Calculated properties

* an extra F atom in amorphous Ru70Ta30, mean over cells: r²SCAN on a learned potential's geometries (remark: a learned potential made the glass; too high, as those sites weren't relaxed in DFT) median relative energy of the remaining sites above the ground-state site 2.17 eV
* additional Cl atom in a-TiN, mean over cells: r²SCAN on a learned potential's geometries (remark: a learned potential made the glass; too high, as those sites weren't relaxed in DFT) median relative energy of the remaining sites above the ground-state site 3.79 eV